Calculated properties

| Compound | Symmetry | Method | Remark | Result | lab value |
|---|---|---|---|---|---|
| orthorhombic BaYCo4O7 (barium yttrium cobalt oxide) | Cmc21 | DFT-HSE06 | - | ε_inf 4.36; refr. index 2.09; birefringence Δn 0.050; reflectivity below the band gap 0.124; optical polarizability 22.5 Å³ per formula unit | - |
| Zr(SeO3)2 | P21/c | DFT-HSE06 | - | ε_inf 3.31; refr. index 1.82; birefringence Δn 0.157; reflectivity below the band gap 0.084; optical polarizability 14.9 Å³ per formula unit | - |
| triclinic NiP4O11 | P-1 | r2SCAN+U and HSE06 | - | ε_inf 2.56; ionic dielectric constant 2.53; refr. index 1.60; birefringence Δn 0.016; reflectivity below the band gap 0.053; optical polarizability 16.0 Å³ per formula unit | - |
| tetragonal Ti2Sr3O5F4 | I4/mmm | DFT-HSE06 | - | ε_inf 3.83; refr. index 1.96; birefringence Δn 0.258; reflectivity below the band gap 0.105; optical polarizability 20.3 Å³ per formula unit | - |
| orthorhombic SiSe2 | - | DFT-HSE06 | - | ε_inf 4.70; refr. index 2.17; birefringence Δn 0.442; reflectivity below the band gap 0.136; optical polarizability 11.1 Å³ per formula unit | - |
| MgHg2S3 | Imm2 | r2SCAN and r2SCAN+rVV10 | - | ε_inf 6.53; ionic dielectric constant 7.50; refr. index 2.55; birefringence Δn 0.089; reflectivity below the band gap 0.191; optical polarizability 22.7 Å³ per formula unit | - |
| cubic AlF3 (aluminum fluoride) | Im-3 | DFT-HSE06 | - | ε_inf 1.88; refr. index 1.37; birefringence Δn 0.000; reflectivity below the band gap 0.025; optical polarizability 2.39 Å³ per formula unit | AlF3 (R-3c): refractive index = 1.385 |
| olivine-type MgLiAsO4 | - | DFT-r2SCAN | - | ε_inf 2.86; ionic dielectric constant 4.88; refr. index 1.69; birefringence Δn 0.046; reflectivity below the band gap 0.066; optical polarizability 6.88 Å³ per formula unit | - |
| triclinic SnK4Sb2F14 | P-1 | DFT-r2SCAN | - | ε_inf 2.24; ionic dielectric constant 5.25; refr. index 1.50; birefringence Δn 0.049; reflectivity below the band gap 0.040; optical polarizability 23.8 Å³ per formula unit | - |
| orthorhombic CdBeTe2 (cadmium beryllium telluride) | Pna21 | DFT-HSE06 | - | ε_inf 7.03; refr. index 2.65; birefringence Δn 0.062; reflectivity below the band gap 0.205; optical polarizability 17.7 Å³ per formula unit | - |
| MnSe2O5 | Pbcn | DFT-HSE06 | - | ε_inf 3.49; refr. index 1.87; birefringence Δn 0.061; reflectivity below the band gap 0.092; optical polarizability 12.5 Å³ per formula unit | - |
| orthorhombic K2GdF5 (potassium gadolinium fluoride) | Pnma | r2SCAN and HSE06 | - | ε_inf 2.08; ionic dielectric constant 4.47; refr. index 1.44; birefringence Δn 0.015; reflectivity below the band gap 0.033; optical polarizability 8.25 Å³ per formula unit | - |
| orthorhombic CrLi3F6 | - | DFT-HSE06 | - | ε_inf 2.14; refr. index 1.46; birefringence Δn 0.030; reflectivity below the band gap 0.035; optical polarizability 6.51 Å³ per formula unit | - |
| tetragonal Rb2KNiF6 (rubidium potassium nickel fluoride) | I4/mmm | r2SCAN+U and HSE06 | has imaginary modes | ε_inf 2.21; ionic dielectric constant 4.91; refr. index 1.49; birefringence Δn 0.021; reflectivity below the band gap 0.038; optical polarizability 11.4 Å³ per formula unit | - |
| monoclinic RuBa2O2Se2 | C2/m | DFT-HSE06 | - | ε_inf 6.97; refr. index 2.64; birefringence Δn 0.713; reflectivity below the band gap 0.203; optical polarizability 24.7 Å³ per formula unit | - |
| tetragonal HgAl2S4 (mercury aluminum sulfide) | I-4 | DFT-r2SCAN | - | ε_inf 5.26; ionic dielectric constant 4.68; refr. index 2.29; birefringence Δn 0.088; reflectivity below the band gap 0.154; optical polarizability 22.3 Å³ per formula unit | - |